DFT results

Calculations on Sn3Ge12Si (R3m) (+0.8% biaxial strain in the (0001) plane) with HSE06 yield a volume of 25.3 Å³/atom.
With PBEsol, we obtain for L12 FePd3 a net moment of 1.08 μB/atom. In the lab, it shows a saturation moment per atom of 1.1 μB (Cu3Au type, atomically ordered, low temperature).